First-principles data

gaseous V(SMe)4, name: tetrakis(methanethiolato)vanadium by ωB97X-D3(BJ) => Hirshfeld charge on the V atom 0.21 e, Hirshfeld charge on each methanethiolato ligand -0.05 e, Hirshfeld spin population on the V atom 1.04, Hirshfeld spin population on each methanethiolato ligand -0.01
isolated Zr atom adsorbed on the basal plane of single-layer 1T-SnS2 by transition-state theory on PBEsol (remark: the same calculation in r2SCAN+rVV10 missed its lab check on barriers; the prefactor is assumed, and may be tenfold off) => rate per path of hopping in the easiest direction (25 °C) 0.41 s⁻¹, rate per path of hopping in the easiest direction (100 °C) 230 s⁻¹, rate per path of hopping in the easiest direction (250 °C) 330000 s⁻¹, rate per path of hopping in the easiest direction (400 °C) 2e+07 s⁻¹
Ge(100)-(2×1), with one Cl on each dimer atom, recoil ejection of Cl from the surface, kick 25° from the outward normal at a random open azimuth to the Cl atom, which has 1 Cl-Ge bond to the surface and is outermost, 1.28 nm² cell at 0 K by r2SCAN molecular dynamics (remark: this method missed its lab check on differences between elements' cohesive energies; from the kinematics of one elastic head-on hit from behind, so not a sputtering threshold) => minimum He ion energy to give the threshold recoil 12.3 eV, minimum Ne ion energy to give the threshold recoil 4.83 eV, minimum Ar ion energy to give the threshold recoil 4.49 eV, minimum Kr ion energy to give the threshold recoil 5.35 eV, minimum Xe ion energy to give the threshold recoil 6.68 eV, minimum electron energy to give the threshold recoil 67.7 keV
Ir(111)-(2×2) with 0.25 ML of O in fcc sites, F atom (bonded to Ti; one of 2 alike) of intact adsorbed TiF4, coverage 0.98 per nm² by r2SCAN on r2SCAN+rVV10 geometries (remark: partly dissociated, with a bond stretched by over 18%; a bond of the surface opens) => Bader charge of F (ground state) -0.63 e, Bader charge of F (with the core hole, counting its charge) 0.03 e, adsorbate's gain of Bader electrons with the core hole (which overstates the charge transfer) 0.48, range of the initial-state F 1s shifts over the like atoms (highest less lowest) 0.30 eV
amorphous Ga-Zn-O with Ga:Zn = 5:1, O atom (bonded to 3 Ga; 3.92 Å from the defect) at an O vacancy (charge +2; the missing O was bonded to 4 Ga; nearest metals Ga at 2.0 Å, Ga at 2.1 Å, Ga at 2.3 Å, Ga at 2.4 Å and Ga at 3.6 Å) by r²SCAN (remark: such values missed their lab check; a learned potential made the glass) => quadrupole coupling C_Q of ¹⁷O 5.38 MHz, field-gradient asymmetry η 0.78
Pnma NiSi(010) ∥ TaN(0001) (WC-type, Ta-terminated) coincidence interface with As on an Si site, substituting for Si 2.9 Å from the interface plane, one solute atom per 1.42 nm², matched at 5:19 surface cells, rotated by 7.4°, TaN strained by 3.5% and -3% by r²SCAN (remark: not checked against measurements; an idealized interface, with no sites tried inside the TaN) => segregation energy from a substitutional site in bulk NiSi (negative if bound) -0.18 eV
As-site-doped InAs (F-43m) with 2.8×10²⁰ P atoms per cm³ (1.56% of that sublattice), periodic array of neutral dopants, at the undoped r2SCAN+rVV10 lattice, no spin-orbit coupling by r²SCAN (remark: the same calculation in HSE06 missed its lab check) => theoretical change in the band gap on doping (between the host-like band edges) 0.005 eV
a free-standing (0001) film of 7 cation layers cut from wurtzite (P63mc) AlN, 2×2 cell, with 3 × (OH⁻ added on the positive face and H⁺ added on the negative face), doped with 1 Sc for Al per 33 Å² cell, dopants in the middle layers by r2SCAN+rVV10 (remark: not checked against measurements) => mean change on doping in the bond vectors of cation layer 1 (counted from the polarization's positive face) 0.01 Å, mean change on doping in the bond vectors of cation layer 2 (counted from the polarization's positive face) 0.02 Å, mean change on doping in the bond vectors of cation layer 3 (counted from the polarization's positive face) 0.05 Å, mean change on doping in the bond vectors of cation layer 4 (counted from the polarization's positive face) 0.08 Å, mean change on doping in the bond vectors of cation layer 5 (counted from the polarization's positive face) 0.04 Å, mean change on doping in the bond vectors of cation layer 6 (counted from the polarization's positive face) 0.01 Å